First-principles data

hybrid DFT (HSE06) gives FrTcF8 (P4/nmm) a computed electronic band gap of 2.61 eV. r2SCAN+U shifted to the HSE06 gap predicts that yttrium molybdenum oxide (Y2Mo2O7) (I41/a) has an ordinary index n_o at 589 nm (E ⊥ c) of 2.28 and a n (E ∥ c, λ = 589 nm) of 2.25. DFT (r2SCAN) predicts that Ti3VCo2 (P4/mmm) has an electric field gradient (EFG) V_zz at vanadium nuclei of 3.39 ×10²¹ V/m², an asymmetry parameter η of the V EFG tensor of 0.00, a V quadrupolar coupling magnitude of 4.26 MHz, a maximum vanadium nuclear quadrupole resonance (NQR) frequency of 0.914 MHz, an electric field gradient (EFG) V_zz at cobalt nuclei of -1.86 ×10²¹ V/m² and an asymmetry parameter η of the Co EFG tensor of 0.00. r2SCAN+rVV10 predicts that barium rhodium arsenide (Ba6Rh2As) (C2/m) has a net magnetization of 0.04 Bohr magnetons per atom. r2SCAN+rVV10 gives monoclinic Na3YCl6 (P21/c) a computed electronic band gap of 5.74 eV. r2SCAN+rVV10 gives ordered La3GeTe0.5Se1.5 (C2/m) a number of electrons in occupied 5d states per La atom of 2.0, a number of electrons in occupied 4f states per La atom of 0.2, a La 4f-band center vs. E_F (occupied states) of -2.04 eV, a number of electrons in occupied 4s states per Ge atom of 1.3, a Ge 4s-band center vs. E_F (occupied states) of -7.59 eV and a number of electrons in occupied 4p states per Ge atom of 3.0. DFT (r2SCAN) predicts that hafnium niobium boride (HfNb2B6) (P6/mmm) has a volume of 9.4 Å³/atom. DFT (r2SCAN) predicts that Eu3O7Sb (Cmcm) has a m_e* of 15.00 m0. DFT (r2SCAN) predicts that intermetallic Mn3Ni9Ga4 (P4/mmm) has a magnetization of 0.95 T and a spin polarization at the Fermi level of 0.0 %. DFT (r2SCAN) predicts that CeO2ScSe (P4mm) has a volume of 19.1 Å³/atom. r2SCAN+rVV10 predicts that rubidium cerium sulfide (Rb2Ce3S6) (C2/m) has a Ce 5d PDOS at E_F (states/eV/Ce atom) of 0.011, a Ce 4f PDOS at E_F (states/eV/Ce atom) of 4.58 and a S 3p PDOS at E_F (states/eV/S atom) of 0.005. DFT (r2SCAN) gives Ir3Zn (I4/mmm) a CIELAB lightness of 85, an a* of 0.00, a CIE b* of 1 and a C*_ab of 1.